Calculated properties

VZrO₄ (space group I4₁md, no. 109) by HSE06 → high-frequency relative permittivity 5.73, RI 2.39, Δn 0.148, reflectance R (hν < E_g) 0.169, electronic polarizability volume 9.95 Å³ per formula unit
orthorhombic FeYO₃ by r2SCAN+U → root-mean-square displacement of oxygen atoms along a at 298 K 0.073 Å, root mean square displacement (RMSD) of O along the crystallographic b axis at 298 K 0.078 Å, √⟨u_c²⟩ of O at 298 K 0.075 Å
IrLaBa₃O₆ (space group R3̄c, no. 167) by r²SCAN → percent expansion of the a axis for 1% volume expansion 0.39, percentage lattice strain Δc/c at 1% volume dilatation 0.23
pyroxene MnNaGe₂O₆ by r2SCAN+U (remark: without LO-TO splitting) → ω_max(Γ) 905 cm^-1
CuLaOS (space group P4/nmm, no. 129) by r²SCAN → highest polar longitudinal optical phonon frequency 561 cm^-1
Ta₃LuO₉ (space group P2₁/m, no. 11), hole-type charge carriers by r2SCAN+SOC → Seebeck coefficient S at T = 300 K and doping concentration 1e+18 cm⁻³ 740 μV/K, Seebeck coefficient S at T = 300 K and doping concentration 1e+19 cm⁻³ 542 μV/K, Seebeck coefficient S at T = 300 K and doping concentration 1e+20 cm⁻³ 345 μV/K, Seebeck coefficient S at T = 300 K and doping concentration 1e+21 cm⁻³ 161 μV/K
PdLa₄O₇ (space group C2/m, no. 12), hole-type charge carriers by r2SCAN+SOC (remark: The undoped crystal's own electrons and holes change the coefficient by 10 μV/K or more up to 10¹⁸ per cm³ at 600 K and up to 10²⁰ at 900 K, and the second set's often at heavier doping and lower temperature too. Those values, of which some even have their sign reversed, hang on the gap, and on giving electrons and holes the same relaxation time. r2SCAN usually makes a gap too narrow. HSE06 gives these bands a gap of 2.17 eV) → Seebeck coefficient S at T = 900 K and doping concentration 1e+18 cm⁻³ -310 μV/K, Seebeck coefficient S at T = 900 K and doping concentration 1e+19 cm⁻³ -36 μV/K, Seebeck coefficient S at T = 900 K and doping concentration 1e+20 cm⁻³ 356 μV/K, Seebeck coefficient S at T = 900 K and doping concentration 1e+21 cm⁻³ 177 μV/K
YBiO4 (space group I41/a), electrons by HSE06+SOC → peak thermoelectric power factor per relaxation time at 300 K 2.6 ×10¹⁰ W/(m K² s), peak thermoelectric power factor per relaxation time at 600 K 7.0 ×10¹⁰ W/(m K² s), peak thermoelectric power factor per relaxation time at 900 K 12 ×10¹⁰ W/(m K² s)